Compound & Symmetry & System & Functional & Remark & Result & experiment \\
\hline
Zn5Se4Te & I4/mmm & - & DFT (PBEsol) & without LO-TO splitting & highest zone-center phonon 179 cm⁻¹ & - \\
hexagonal cadmium selenide & - & +2.4% uniaxial strain along [1-100], other dimensions held & HSE06 hybrid DFT & - & theoretical band gap 1.45 eV & unstrained CdSe (P63mc): band gap 1.8 eV (0 K) \\
CuNpPO & P4/nmm, tetragonal & +1.6% uniaxial strain along [001] & DFT (PBEsol) & - & mean transverse strain -0.471 % & - \\
Mn3Si & Fm-3m & -0.5% uniaxial strain along [111] & DFT (PBEsol) & doubtful & magnetic moment 0.27 μB per atom & - \\